Calculated properties

Formula; Symmetry; Method; Result
SrAuZn2Al; Imm2; DFT (r2SCAN); "shortest Zn–Zn distance 2.56 Å; shortest Au–Al bond length 2.59 Å; shortest Sr–Zn bond length 3.34 Å"
Ho3Ir3Ga8; Immm; DFT (r2SCAN); "shortest Ga–Ga distance 2.52 Å; shortest Ir–Ga bond length 2.54 Å; shortest Ho–Ir bond length 2.93 Å; shortest Ho–Ga bond length 3.01 Å"
MgPd2Zn10; Fmmm; DFT (r2SCAN); "shortest Zn–Zn distance 2.54 Å; shortest Pd–Zn bond length 2.56 Å; shortest Mg–Zn bond length 2.98 Å"
CsRbMnBr4; P21/m; r2SCAN+U+rVV10; "shortest Mn–Br bond length 2.48 Å; shortest Rb–Br bond length 3.43 Å; shortest Cs–Br bond length 3.58 Å"
KNiScS3; P21/m; DFT (r2SCAN); "shortest Ni–S bond length 2.24 Å; shortest Sc–S bond length 2.53 Å; shortest K–S bond length 3.16 Å"
BaAgScS3; Cmcm; DFT (r2SCAN); "shortest Ag–S bond length 2.45 Å; shortest Sc–S bond length 2.69 Å; shortest Ba–S bond length 3.10 Å"
RbBiSe2; R-3m; r2SCAN+rVV10; "shortest Bi–Se bond length 2.97 Å; shortest Rb–Se bond length 3.41 Å"
Ra3Ir2H12; P-3m1; DFT (r2SCAN); "shortest Ir–H bond length 1.66 Å; shortest Ra–H bond length 2.83 Å"
Rh4PtZn5; P4/mmm; DFT (r2SCAN); "shortest Rh–Zn bond length 2.57 Å; shortest Pt–Zn bond length 2.64 Å"
Tl4SmDy3S8; R-3m; r2SCAN+rVV10; "shortest Dy–S bond length 2.74 Å; shortest Sm–S bond length 2.79 Å; shortest Tl–S bond length 3.18 Å"
La2CoGa10; I4/mmm; DFT (r2SCAN); "shortest Ga–Ga distance 2.45 Å; shortest Co–Ga bond length 2.49 Å; shortest La–Ga bond length 3.20 Å"
BaSrMgSn; F-43m; DFT (r2SCAN); "shortest Ba–Mg bond length 3.61 Å; shortest Ba–Sn bond length 3.61 Å; shortest Sr–Mg bond length 3.61 Å"
Li2Co3O6; Cc; r2SCAN+U; "shortest Co–O bond length 1.86 Å; shortest Li–O bond length 2.06 Å"
Ba2Pt4In3Sb; P-4m2; DFT (r2SCAN); "shortest Pt–In bond length 2.72 Å; shortest Pt–Sb bond length 2.72 Å; shortest Ba–Pt bond length 3.48 Å"
Dy2OSeF2; P63/m; DFT (r2SCAN); "shortest Dy–O bond length 2.25 Å; shortest Dy–F bond length 2.34 Å; shortest Dy–Se bond length 3.01 Å"
AgPtF5; C2/c; DFT (r2SCAN); "shortest Pt–F bond length 1.95 Å; shortest Ag–F bond length 2.26 Å"
Mn2NiN; P63/mmc; DFT (r2SCAN); "shortest Mn–N bond length 2.02 Å; shortest Mn–Ni bond length 2.53 Å"
LaPd2Si2; P4/nmm; DFT (r2SCAN); "shortest Pd–Si bond length 2.46 Å; shortest La–Si bond length 3.25 Å"
Ag3Ga8Al2; C2/m; DFT (r2SCAN); "shortest Ga–Ga distance 2.55 Å; shortest Ga–Al bond length 2.57 Å; shortest Ag–Ga bond length 2.69 Å"
Cs2Ce2US6; C2/m; r2SCAN+rVV10; "shortest U–S bond length 2.72 Å; shortest Ce–S bond length 2.85 Å; shortest Cs–S bond length 3.52 Å"
Fe2Ir; Cmcm; DFT (r2SCAN); "shortest Fe–Fe distance 2.51 Å; shortest Fe–Ir bond length 2.57 Å"
Mn2Pt9Sb; P4/mmm; DFT (r2SCAN); "shortest Mn–Pt bond length 2.75 Å; shortest Pt–Pt distance 2.76 Å; shortest Pt–Sb bond length 2.79 Å"
Zr3Fe2Ir; P4/mmm; DFT (r2SCAN); "shortest Zr–Fe bond length 2.74 Å; shortest Zr–Ir bond length 2.85 Å"
MgPd2In6; C2/m; DFT (r2SCAN); "shortest Mg–Pd bond length 2.67 Å; shortest Pd–In bond length 2.71 Å"